C (Fd-3m) (at 3 GPa) was studied in HSE06@PBE, where its calculated lowest direct bandgap equals 6.964 eV. Experimentally, C (diamond, Fd-3m) at ambient pressure has a smallest direct gap of 7.3 eV (Γ25'v to Γ15c).